DFT results

compound, symmetry, system, method, remark, result
an O vacancy near the interface of SiO2 on Ge(001), -, "0.5 Å into the amorphous SiO2 from interface 1, total charge 0, reaction: Si-Ge + H2 → Si-H + H-Ge", DFT (r2SCAN), "one path at one site in one model; an end point may not be fully relaxed; may include a change elsewhere in the stack; more than one step, with one saddle converged; the path dips below its start; the reactants have a lower arrangement; only H's modes are counted; not checked against measurements", "ZPE correction to the forward barrier (H) -0.043 eV; zero-point energy correction to the forward activation energy, with deuterium -0.031 eV; zero-point vibrational energy correction to the reverse activation barrier, ordinary hydrogen (¹H) -0.053 eV; zero-point energy correction to the reverse barrier for deuterium -0.037 eV; zero-point vibrational energy (ZPVE) correction to the energy of reaction, with H 0.009 eV; zero-point vibrational energy (ZPVE) correction to the energy of reaction, deuterium case 0.007 eV"
GaAl₃P₄, P-43m, "interstitial Co atom, atomically ordered alloy, each species in equilibrium with its pure elemental phase", r²SCAN with HSE06 band edges, a lower state may be missing; not checked against measurements, defect formation energy with E_F halfway between the VBM and CBM 1.48 eV; lowest-formation-energy charge state at midgap 1 e